Simulation summary

formula	system	theory	remark	result
aqueous cleavage of the Sb-O bond of Sb(OH)2-OSb(OH)2 (a cluster model of the native oxide of a III-V compound of Sb) by HF2⁻	3 additional explicit water molecules, 1 M etchant, associative mechanism	ωB97M-V/SMD//B3LYP-D4	this method missed its lab check; the change with temperature is unreliable	ΔG‡ at 80 °C (maximum rise in G from the reactants or any prior minimum) 46.1 kJ/mol; per-bond log10 TST rate (rate in s⁻¹) for 1 M etchant at T = 80 °C 6.0
aqueous cleavage of the Si-Si bond of SiH2-SiH2 in the ring SiH2(SiH2)3 (a cluster model of amorphous silicon) by F⁻	3 additional explicit water molecules, 1 M etchant, associative mechanism	ωB97M-V/SMD//B3LYP-D4	this method missed its lab check; the change with temperature is unreliable	ΔG‡ at 80 °C (maximum rise in G from the reactants or any prior minimum) 60.2 kJ/mol; per-bond log10 TST rate (rate in s⁻¹) for 1 M etchant at T = 80 °C 4.0
the aqueous cleavage of the Si-O bond of Si(OH)2-O in the ring Si(OH)2O(Si(OH)2O)3 (a cluster model of SiO2) by HF with H3O⁺	3 further explicit waters, etchant at 1 mol/L, its parts already together, associative path	ωB97M-V/SMD//B3LYP-D4	this method missed its lab check; the change with temperature is unreliable	ΔG‡ at 80 °C (maximum rise in G from the reactants or any prior minimum) 57.7 kJ/mol; lg(k/s⁻¹) per bond from Eyring theory at 80 °C and c(preassociated etchant) = 1 mol/L 4.3
reaction Ge(GeH3)3-GeH3 + OH⁻ (Ge-Ge cleavage, aqueous, Ge cluster model)	direct reaction in 1 M etchant without forming an adduct, 3 extra explicit solvent waters	ωB97M-V/SMD//B3LYP-D4	this method missed its lab check; the change with temperature is unreliable; ωB97M-V's barriers for Ge and SiGe are far above those from measured etch rates	ΔG‡ at 80 °C (maximum rise in G from the reactants or any prior minimum) 131.7 kJ/mol; per-bond log10 TST rate (rate in s⁻¹) for 1 M etchant at T = 80 °C -6.6